{"formula": "InGaZnO4 in the amorphous state", "case": "In atom (bonded to 5 O at 2.05 to 2.32 Å), quenched structure 4, no defects", "xc": "r2SCAN with semicore states", "remark": "such values missed their lab check, which had only other elements; a learned potential made the glass", "¹¹⁵In C_Q [MHz]": 423}